Calculations on YMn3Al4O12 [Im-3] with DD-RSH-CAM (remark: not the ground state) yield a maximum local spin moment of 3.647 μB.
Calculations on ilmenite nickel titanium oxide with N12 (remark: not the ground state) yield a maximum local spin moment of 1.466 μB. In the lab, NiTiO3 (R-3) shows an ordered moment of 2.2 μB (trigonal, for Ni, 4.2 K).
With DFT (r2SCAN), we obtain for La2Ni2O5 [C2/c] a maximum local spin moment of 1.591 μB.
Calculations on monoclinic Ni3Se4O10Cl2 [C2/m, no. 12] with r2SCAN+rVV10 (remark: not the ground state) yield a maximum local spin moment of 1.672 μB.
With HISS, we obtain for a 2D sheet of monoclinic MnCoO4 (manganese cobalt oxide) [C2/m, no. 12] (number of layers: 2) a maximum local spin moment of 2.829 μB.
Calculations on tetragonal SrCrF4 (strontium chromium fluoride) [I4/mcm, no. 140] with TASK yield a maximum local spin moment of 3.860 μB.
With hybrid DFT (HSE06), we obtain for Rb2CoS2 [Ibam] (remark: not the ground state) a maximum local spin moment of 2.494 μB.
With DFT-LDA, we obtain for tetragonal potassium manganese chloride [I4/mcm, no. 140] a maximum local spin moment of 4.255 μB. Measurements on KMnCl3 (α, Pnma) find an ordered moment of 4.6 μB (for Mn).
Calculations on rhombohedral MgNi4O8 (magnesium nickel oxide) [R-3m, no. 166] with DFT (r2SCAN) (remark: not the ground state) yield a maximum local spin moment of 1.676 μB.
Calculations on monoclinic Mg2VO3 (magnesium vanadium oxide) [C2/m, no. 12] with DFT (r2SCAN) yield a maximum local spin moment of 2.470 μB.
Calculations on orthorhombic nickel sulphate [Cmcm, no. 63] with r2SCAN+rVV10 (remark: not the ground state) yield a maximum local spin moment of 1.733 μB. Experimentally, it has an ordered moment of 2.1 μB (orthorhombic, for Ni, 4.2 K).
With LDA+U+SOC, we obtain for hexagonal neptunium trichloride [P63/m, no. 176] a maximum local spin moment of 3.541 μB and a highest atom-resolved orbital moment mL in absolute value of 2.669 μB.
Calculations on a neutral Kr interstitial (Kr_{i}) in monoclinic CuPdP2O7 [C2, no. 5] (supercell of 33 atoms) with DFT (PBEsol) (remark: not the ground state) yield a maximum local spin moment of 0.621 μB.
Calculations on monoclinic manganese tetrachloride [C2/c, no. 15] with r2SCAN+rVV10 yield a maximum local spin moment of 2.826 μB.
Calculations on Ti substituting for V in Ba2V2O5 [P4/mmm] (1 in 8) with HISS yield a maximum local spin moment of 1.763 μB.
Calculations on orthorhombic Ti3CrN4 (titanium chromium nitride) [Pmmm, no. 47] with HISS yield a maximum local spin moment of 2.423 μB.